First-principles data

According to HISS, V_As close to the interface of Al2O3 and As-terminated In0.5Ga0.5As(001) (3.8 Å deep in In0.5Ga0.5As, measured from interface 1 (upper As-terminated (001) face of In0.5Ga0.5As against Al2O3), 2 Ga + 2 In neighbours) (remark: one site in one model; includes a wider rearrangement of the stack; not converged with the cell's size; the same calculation in HSE06 missed its lab check) has a +1/-1 CTL relative to the In0.5Ga0.5As VBM of 0.68 eV. According to HSE06-D3(BJ)//r2SCAN+rVV10, the ligand transfer F* + SiCl2(CH3)2 → Cl* + SiFCl(CH3)2, which hands Cl to a top Al atom (originally bonded to 2 O and 2 F) on fluorinated alpha-Al2O3(0001), 10.2 F/nm² (lateral cell area of 1.37 nm²) (remark: r2SCAN+rVV10 missed its lab check on barriers; a more strongly bound state lies off this path; the starting site has a lower form) has an overall activation barrier including product desorption (maximum energy increase from any state to a subsequent one) of 0.53 eV.